When a two-dimensional crystal of CdI2-type anhydrous magnesium chloride (4L) is calculated with rev-vdW-DF2, the mh* (harmonic average over directions) is 5.532 m_0. We ran PBE on a (100)-oriented surface of Co1 Hf1 Ni1 Si2 in I-4m2, #119 (film 5.5 angstroms in thickness) and found that its DOS within ~0.2 eV of EF is 0.981 states/eV per atom. When Mg2Be4P3N in Cm is calculated with PBEsol, the unit-cell edge length a is 13.13 angstrom, the b lattice parameter is 3.507 angstrom, the lattice parameter c is 5.986 angstrom, the density is 2.528 g cm⁻³, the mean nearest-neighbour (NN) spacing is 2.055 angstrom and the ∠(a, c) of the conventional cell is 114.0 degrees. When neutral V_S (site 1 of 3) in S3 Sn2 Te1 in P3m1, #156 (24-atom supercell, elemental reference states) is calculated with LDA (remark: doubtful: it includes the strain energy of another functional's geometry), the ΔEf is 1.84 eV. When a (111)-oriented surface of elemental iron in Fm-3m, #225 (film 9.8 angstroms in thickness) is calculated with EAM (force field), the γ_surf is 1.43 J m⁻². In experiments on Fe (phase not stated), the mean surface energy is 2 J/m² (at elevated temperature). We ran PBE on a (11-20)-oriented surface of Ag1 Ir1 La2 Sb2 in R3m, #160 (film 7.1 angstroms in thickness) and found that its ionization energy is 3.62 eV. We ran PBE on B2 TiZn in Pm-3m, #221 (remark: doubtful: it includes the strain energy of another functional's geometry) and found that its enthalpy of formation is -0.18 eV/atom. When elemental tin in P63/mmc, #194 is calculated with PBE, the unit-cell edge length a is 4.699 angstrom, the lattice parameter c is 15.36 angstrom, the density is 5.367 g cm⁻³, the mean nearest-neighbour (NN) spacing is 2.874 angstrom and the d_min (non-H atoms only) is 2.871 angstrom. In the lab, Sn (A5, I41/amd) shows a density of 7.3 g/cm³ (298 K). When Ge8 Si1 Sn1 in Cm, #8 is calculated with PET-MAD-S 1.6 (machine-learned potential), the enthalpy of formation is 0.02 eV/atom. We ran PBEsol on Cd_Pd in Pd1 Ti2 Zn1 in P4/mmm, #123 (-1% biaxial strain in the (001) plane, 1/8 doping) and found that its unit-cell edge length a is 3.157 angstrom, its lattice parameter c is 6.098 angstrom, its ⟨dNN⟩ (dopant site, 14-fold coordination) is 2.890 angstrom and its change in average atomic volume is 0.990 %. When S_P (next to 1 Ga and 3 In) in As4 Ga3 In3 P2 in Pm, #6 (site fraction 1/4) is calculated with PBEsol, the unit-cell edge length a is 7.156 angstrom, the b lattice parameter is 4.116 angstrom, the lattice parameter c is 10.09 angstrom, the ⟨dNN⟩ (dopant site, 4-fold coordination) is 2.574 angstrom and the change in average atomic volume is 1.308 %. We ran PBE+D3(BJ) on otavite (cadmium(II) carbonate) in R-3c, #167 and found that its electron band mass is 0.59 m_0. We ran PBE+D3(BJ) on a (001)-oriented surface of Ge1 Si1 Sn1 in C2/m, #12 (H-passivated thin film, t = 5.3 Å) and found that its theoretical lowest direct bandgap is 1.292 eV. We ran PBEsol on Sn substituting for Ge in Pt2GeSi in Pmma (1 in 8) (remark: doubtful) and found that its DOS within ~0.4 eV of EF is 0.198 states/eV per atom. When Ag2 Al3 in P-3m1, #164 is calculated with WC, the DOS within ~0.4 eV of EF is 0.327 states/eV per atom. When Au3 Co1 Cu2 In6 in P2/m, #10 is calculated with SevenNet-0 (machine-learned potential), the Hill-averaged shear modulus GH is 14.63 GPa, the VRH-averaged elastic modulus E is 41.33 GPa, the maximum zone-centre phonon frequency ω_max of the modelled cell is 199.2 cm-1, the mixing energy relative to CoAuIn2 and CuAuIn2 in the Cmmm structure is -10.99 meV/atom, the ν_VRH is 0.413 and the longitudinal sound velocity vl (polycrystalline) is 3.200 km/s. We ran r2SCAN on O_F (site 4 of 4) in Al2 F9 Ga1 in Cmmm, #65 (site fraction 1/18) and found that its substitution energy E_sub is 3.71 eV. When RuTe2 in Pa-3 is calculated with PBEsol, the unit-cell edge length a is 6.399 angstrom, the density is 9.031 g cm⁻³, the mean nearest-neighbour (NN) spacing is 2.647 angstrom and the minimum nearest-neighbour distance is 2.647 angstrom. When it is measured, a = 6.391 Å (pyrite) and the density is 9.066 g/cm³ (pyrite). When Sb_Ge (next to 4 Ge) in C1 Ge3 in P-3m1, #164 (site fraction 1/24) is calculated with PBE+D3(BJ), the DOS within ~0.4 eV of EF is 0.186 states/eV per atom. When neutral Si_i in C2 Si1 W1 in P63mc, #186 (supercell size: 32 atoms) is calculated with r2SCAN, the DOS within ~0.4 eV of EF is 0.349 states/eV per atom. We ran r2SCAN on the (11-20) surface of GeSi4C in P3m1 (7.2 Å film) and found that its DOS within ~0.2 eV of EF is 0.203 states/eV per atom. When C1 Ge1 Mn2 Y1 in Cmcm, #63 is calculated with PET-OMat-S (machine-learned potential), the Hill-averaged shear modulus GH is 70.09 GPa and the VRH-averaged elastic modulus E is 179.3 GPa. We ran PBE+D4 on a (001)-oriented surface of Al1 Cu1 in Pmmn, #59 (film 10.3 angstroms in thickness) and found that its theoretical energy band gap is 0.00 eV. Experiment gives bulk Al1 Cu1 (body-centered orthorhombic) a band gap of 0 eV (metallic, no gap). We ran SevenNet-0+D3(BJ) (machine-learned potential) on neutral V_Zn in Mg3 O5 Zn2 in C2/m, #12 (30-atom supercell, elemental reference states) and found that its ΔEf is 4.50 eV.